Formula & Symmetry & Case & Theory & Remark & Result \\
\hline
silicon (001) (clean, 2x1 reconstruction) & - & band of the Si-H stretch of SiH bonded to three Si (one mode per cell) at the reacting site after the step H2O(g) → OH* + H* (at the two atoms of one dimer (bare Si and bare Si)), 2.4 nm² cell & DFT-PBEsol & the product may have lower forms & harmonic vibrational frequency 2096 1/cm \\
α-quartz silica & #154 & complex of an oxygen vacancy and hydrogen at an interstitial site (V$_{O}$–H$_{i}$), charge -1, C1 symmetry, local vibrational mode: the highest of 2, mainly a stretch of Si-H & PBEsol at r2SCAN's lattice & - & harmonic frequency 1909 1/cm \\